Calculated properties

Crystal; Case; Functional; Remark; Result
cyclo-[C(C(CH2)(CH3))CHCHC(CH3)CHCH] on Ru(10-15); -; r²SCAN+rVV10//rev-vdW-DF2; the same calculation in rev-vdW-DF2 missed its lab check on binding energies; "harmonic free energy of adsorption at 10 Pa (200 °C) -3.04 eV; harmonic free energy of adsorption at 10 Pa (300 °C) -2.71 eV; harmonic free energy of adsorption at 10 Pa (400 °C) -2.40 eV"
CCHCHC(O)CHC* + O* → CCHC(O)CHCC* + OH* step on the (110) surface of Mo; -; harmonic transition-state theory on rev-vdW-DF2; this method missed its lab check on barriers; "log10 of the forward rate constant in s⁻¹ (200 °C, per site at unit coverages) -6.3; log10 of the forward rate constant in s⁻¹ (300 °C, per site at unit coverages) -2.9; log10 of the forward rate constant in s⁻¹ (400 °C, per site at unit coverages) -0.5; log10 of the backward rate constant in s⁻¹ (300 °C, per site at unit coverages) 5.7"
alpha-quartz silica; H_i center, overall spin moment 1 μB when the defect charge is 0, 0 μB when it is -1; DFT (r2SCAN); "one charge is never the lowest (negative U); this method missed its lab check"; "transition level above valence band (0/-1) 3.87 eV; transition level below conduction band (0/-1) 2.74 eV"
monoclinic zirconium dioxide; Re_Zr center, spin-polarized, total moment 2 μB at charge state -1 and 1 μB at charge state -2, not the lowest-energy structure but a metastable one at charge state -1; DD-r²SCAN + one-dimensional multiphonon theory with HSE06 coupling; "one charge is never the lowest (negative U); the spin is unsure; such values missed their lab check badly, and real capture can be far faster"; direct multiphonon capture cross-section at 300 K (electron capture at charge -1) 5.8e-16 cm²